First-principles data

SrAlSb (Pnma, No. 62) | r²SCAN+rVV10 | interband part of Im ε(ω) at a photon energy of 3 eV 15 | interband part of Im ε(ω) at a photon energy of 5 eV 6.2
La4CSb2 (I4/mmm) | r²SCAN+rVV10 | interband part of Im ε(ω) at a photon energy of 0.5 eV 32 | interband part of Im ε(ω) at a photon energy of 0.75 eV 17 | interband part of Im ε(ω) at a photon energy of 1 eV 10 | interband part of Im ε(ω) at a photon energy of 1.25 eV 7.1 | interband part of Im ε(ω) at a photon energy of 1.5 eV 5.9 | interband part of Im ε(ω) at a photon energy of 2 eV 8.9
Y<sub>3</sub>Ag<sub>4</sub>Zn<sub>2</sub> (Amm2, No. 38) | DFT-r2SCAN | interband part of Im ε(ω) at a photon energy of 3 eV 7.2 | interband part of Im ε(ω) at a photon energy of 5 eV 6.4
Ti<sub>3</sub>RhIr<sub>2</sub> (Cmmm, No. 65) | DFT-r2SCAN | interband part of Im ε(ω) at a photon energy of 0.5 eV 17 | interband part of Im ε(ω) at a photon energy of 0.75 eV 14 | interband part of Im ε(ω) at a photon energy of 1 eV 19 | interband part of Im ε(ω) at a photon energy of 1.25 eV 20 | interband part of Im ε(ω) at a photon energy of 1.5 eV 24 | interband part of Im ε(ω) at a photon energy of 2 eV 28
BaInSn6 (Amm2) | DFT-r2SCAN | interband part of Im ε(ω) at a photon energy of 0.5 eV 138 | interband part of Im ε(ω) at a photon energy of 0.75 eV 97 | interband part of Im ε(ω) at a photon energy of 1 eV 70 | interband part of Im ε(ω) at a photon energy of 1.25 eV 48 | interband part of Im ε(ω) at a photon energy of 1.5 eV 35 | interband part of Im ε(ω) at a photon energy of 2 eV 23
ScNiSn<sub>2</sub> (Cmcm, No. 63) | DFT-r2SCAN | interband part of Im ε(ω) at a photon energy of 0.5 eV 38 | interband part of Im ε(ω) at a photon energy of 0.75 eV 33 | interband part of Im ε(ω) at a photon energy of 1 eV 30 | interband part of Im ε(ω) at a photon energy of 1.25 eV 27 | interband part of Im ε(ω) at a photon energy of 1.5 eV 25 | interband part of Im ε(ω) at a photon energy of 2 eV 20
LaMg<sub>2</sub>Al<sub>2</sub> (I4/mmm, No. 139) | DFT-r2SCAN | interband part of Im ε(ω) at a photon energy of 3 eV 12 | interband part of Im ε(ω) at a photon energy of 5 eV 4.8
Sc<sub>5</sub>GeTe<sub>4</sub> (I4/m, No. 87) | DFT-r2SCAN | interband part of Im ε(ω) at a photon energy of 3 eV 9.0 | interband part of Im ε(ω) at a photon energy of 5 eV 8.5
CuAgAl<sub>2</sub> (P4/mmm, No. 123) | DFT-r2SCAN | interband part of Im ε(ω) at a photon energy of 3 eV 11 | interband part of Im ε(ω) at a photon energy of 5 eV 4.8
Cu4ZnSn (F-43m) | DFT-r2SCAN | interband part of Im ε(ω) at a photon energy of 0.5 eV 38 | interband part of Im ε(ω) at a photon energy of 0.75 eV 55 | interband part of Im ε(ω) at a photon energy of 1 eV 63 | interband part of Im ε(ω) at a photon energy of 1.25 eV 83 | interband part of Im ε(ω) at a photon energy of 1.5 eV 46 | interband part of Im ε(ω) at a photon energy of 2 eV 18
Hf<sub>6</sub>Ni<sub>7</sub>Ga<sub>16</sub> (Fm-3m, No. 225) | DFT-r2SCAN | interband part of Im ε(ω) at a photon energy of 0.5 eV 46 | interband part of Im ε(ω) at a photon energy of 0.75 eV 29 | interband part of Im ε(ω) at a photon energy of 1 eV 34 | interband part of Im ε(ω) at a photon energy of 1.25 eV 32 | interband part of Im ε(ω) at a photon energy of 1.5 eV 33 | interband part of Im ε(ω) at a photon energy of 2 eV 26
LaCo<sub>6</sub>Ge<sub>6</sub> (P6/mmm, No. 191) | DFT-r2SCAN | interband part of Im ε(ω) at a photon energy of 3 eV 15 | interband part of Im ε(ω) at a photon energy of 5 eV 14
PtAg<sub>2</sub>Au (C2/m, No. 12) | DFT-r2SCAN | interband part of Im ε(ω) at a photon energy of 3 eV 9.9 | interband part of Im ε(ω) at a photon energy of 5 eV 5.2
SrNi<sub>4</sub>B<sub>4</sub> (P4<sub>2</sub>/n, No. 86) | DFT-r2SCAN | interband part of Im ε(ω) at a photon energy of 0.5 eV 61 | interband part of Im ε(ω) at a photon energy of 0.75 eV 44 | interband part of Im ε(ω) at a photon energy of 1 eV 33 | interband part of Im ε(ω) at a photon energy of 1.25 eV 22 | interband part of Im ε(ω) at a photon energy of 1.5 eV 17 | interband part of Im ε(ω) at a photon energy of 2 eV 15
TaWRh6 (P4/mmm) | DFT-r2SCAN | interband part of Im ε(ω) at a photon energy of 3 eV 34 | interband part of Im ε(ω) at a photon energy of 5 eV 10
Ta2PdTe5 (Cmcm) | r²SCAN+rVV10 | interband part of Im ε(ω) at a photon energy of 0.5 eV 18 | interband part of Im ε(ω) at a photon energy of 0.75 eV 17 | interband part of Im ε(ω) at a photon energy of 1 eV 11 | interband part of Im ε(ω) at a photon energy of 1.25 eV 12 | interband part of Im ε(ω) at a photon energy of 1.5 eV 12 | interband part of Im ε(ω) at a photon energy of 2 eV 11